Simulation summary

formula; symmetry; method; result; measured
L12 Ni3Ge; Pm-3m; GGA-PBEsol; "volumetric mass density 9.423 g/cm³; mean nearest-neighbour (NN) spacing 2.493 Å; a 3.526 Å; average distance from the Ni site to its 12 nearest neighbors 2.493 Å"; a = 3.57 Å (ordered Cu3Au type)
SrZrTeO6; #149; r²SCAN; average volume per atom 14.9 A^3/atom; -